DFT results

Calculations on fluorine substituting for oxygen in amorphous indium zinc oxide with In:Zn = 1:2 (at an O site originally bonded to Zn at 1.93 Å, Zn at 2.07 Å, Zn at 2.07 Å, Zn at 2.15 Å, Zn at 2.16 Å) with HSE06 (remark: a learned potential made the glass; not checked against measurements; one site in one model) yield an energy change on filling the oxygen vacancy from ½F2 (charge 0 before and +1 after, Fermi level at the conduction band edge, negative if favourable) of -4.39 eV and an energy change on filling the oxygen vacancy from ½F2 (charge +2 before and +1 after, Fermi level at the conduction band edge, negative if favourable) of -2.96 eV.
With HSE06 (relaxed in HSE06), we obtain for a single N-for-O substitution in a low-density model of amorphous InGaZnO4 at 5.24 g/cm³ (O site originally coordinated by two Zn at 1.86 and 1.89 Å and one In at 2.05 Å) (remark: a learned potential made the glass; not checked against measurements, and a related check on crystals missed; one site in one model) an energy change on filling the oxygen vacancy from ½N2 (charge 0 before and -1 after, Fermi level at the conduction band edge, negative if favourable) of 0.46 eV and an energy change on filling the oxygen vacancy from ½N2 (charge +2 before and -1 after, Fermi level at the conduction band edge, negative if favourable) of -0.15 eV.
With DD-PBE0, we obtain for one Cl atom replacing one O atom in amorphous In-Ga-Zn oxide (In:Ga:Zn atomic ratio 10:1:1) (In–O bond distances of 2.01, 2.12 and 2.14 Å at this oxygen site before the defect is introduced) (remark: a learned potential made the glass; not checked against measurements; one site in one model) an energy change on filling the oxygen vacancy from ½Cl2 (charge 0 before and +1 after, Fermi level at the conduction band edge, negative if favourable) of -1.12 eV and an energy change on filling the oxygen vacancy from ½Cl2 (charge +2 before and +1 after, Fermi level at the conduction band edge, negative if favourable) of -2.01 eV.
With HSE06, we obtain for fluorine substituting for oxygen in amorphous indium zinc oxide with In:Zn = 1:5 (mean value over the sites) (remark: a learned potential made the glass; not checked against measurements; the sites that gave a value needn't be typical) an energy change on filling the oxygen vacancy from ½F2 (charge 0 before and +1 after, Fermi level at the conduction band edge, negative if favourable) of -4.63 eV and an energy change on filling the oxygen vacancy from ½F2 (charge +2 before and +1 after, Fermi level at the conduction band edge, negative if favourable) of -4.23 eV.